We ran r²SCAN+rVV10 on TlMn3AlO8 (Cm) and found that its net spin moment is 0.00 Bohr magnetons per atom.

When Cu2LiNaTe2 (P4/nmm) is calculated with HSE, the net spin moment is 0.00 Bohr magnetons per atom.

We ran r²SCAN on Mg2LiNCl2 (P-3m1) and found that its net spin moment is 0.00 Bohr magnetons per atom.

When Li2IrIn (F-43m) is calculated with GGA-PBE, the net spin moment is 0.00 Bohr magnetons per atom.

When HfBa3S5 (I4/mcm) is calculated with GGA-PBE, the net spin moment is 0.00 Bohr magnetons per atom.

We ran r²SCAN on Mn2NdBaO5 (P4/mmm) (remark: 4f moments left out) and found that its net spin moment is 0.00 Bohr magnetons per atom.

When WSeS (R-3m) is calculated with r²SCAN+rVV10, the net spin moment is 0.00 Bohr magnetons per atom.

We ran r²SCAN+U on γ-MnO(OH) (P21/c) and found that its net spin moment is 1.00 Bohr magnetons per atom.